Calculated properties

According to harmonic transition-state theory on optB88-vdW//rev-vdW-DF2, SiI3OCH(CH3)2(ads) → SiI2OCH(CH3)2(ads) + I(ads) on Ti5Si3(0001) with mixed Si/Ti termination (remark: the same calculation in rev-vdW-DF2 missed its lab check on barriers; the program warned about an electronic state; it probably has a faster way to split) has a common logarithm of the rate constant of the back reaction in s⁻¹ per site, at 300 °C and unit coverages of -8.2 and a log10 of the reactive sticking coefficient at 300 °C of 0.0.
At the harmonic transition-state theory on r2SCAN+rVV10//rev-vdW-DF2 level, the reaction Ru(C2H5)Cp(CO)2* + O* → Ru(C2H4)Cp(CO)2* + OH* on Ru(10-15) (remark: the same calculation in rev-vdW-DF2 missed its lab check on barriers; an adsorbate's ring lies on the surface, and has nearly left its metal) shows a common logarithm of the rate constant of the back reaction in s⁻¹ per site, at 300 °C and unit coverages of -18.8.
According to harmonic transition-state theory on rev-vdW-DF2, the surface reaction between Al(CH3)2* and RhCl(CO)2* giving Al(CH3)2Cl* and Rh(CO)2* on rhodium (111) (remark: this method missed its lab check on barriers; a ligand is bound by another atom than usual) has a common logarithm of the rate constant of the back reaction in s⁻¹ per site, at 300 °C and unit coverages of 10.8.
At the harmonic transition-state theory on RPBE//rev-vdW-DF2 level, the reaction ZrCp2Cl2* + AlI3* → ZrCp2Cl* + AlClI3* on Al-terminated D023-ZrAl3(110) (remark: only an estimate, as no saddle converged; further bonds break past the saddle) shows a common logarithm of the rate constant of the back reaction in s⁻¹ per site, at 300 °C and unit coverages of 11.9.
At the harmonic transition-state theory on optB88-vdW//rev-vdW-DF2 level, the reaction C2H4* → 2 CH2* on Si-terminated PtSi(011) (axes b < a < c) precovered with 15.8 Si per nm² (1.58 nm² cell) (remark: the same calculation in rev-vdW-DF2 missed its lab check on clean surfaces' barriers; the barrier may be too high, as the path starts above the reactants' lowest state; the surface itself rearranges; the search may have missed a lower arrangement of the layer) shows a common logarithm of the rate constant of the back reaction in s⁻¹ per site, at 300 °C and unit coverages of -5.7 and a log10 of the reactive sticking coefficient at 300 °C of -8.3.
At the harmonic transition-state theory on optB88-vdW//rev-vdW-DF2 level, the SiH2Cl2* → SiH2Cl* + Cl* step on a CoSi(100) slab with Co/Si termination and 3.2 Me-amd per nm² already adsorbed (1.56 nm² cell, Me-amd: N,N'-dimethylacetamidinate) (remark: the same calculation in rev-vdW-DF2 missed its lab check on clean surfaces' barriers; the layer rearranges into a lower form than its reference; the layer has a lower arrangement that the search missed) shows a common logarithm of the rate constant of the back reaction in s⁻¹ per site, at 300 °C and unit coverages of 0.8.
According to harmonic transition-state theory on r2SCAN+rVV10//rev-vdW-DF2, the reaction IrO(MeCp)* → IrO* + (MeCp)* on Ir(100) (remark: the same calculation in rev-vdW-DF2 missed its lab check on barriers) has a common logarithm of the rate constant of the back reaction in s⁻¹ per site, at 300 °C and unit coverages of -1.4.
At the harmonic transition-state theory on optB88-vdW//rev-vdW-DF2 level, the reaction Al(C2H5)2(EtCp)* → Al(C2H5)2* + (EtCp)* on Al-terminated NiAl(100) (remark: the same calculation in rev-vdW-DF2 missed its lab check on barriers) shows a common logarithm of the rate constant of the back reaction in s⁻¹ per site, at 300 °C and unit coverages of 0.6 and a log10 of the reactive sticking coefficient at 300 °C of 0.0.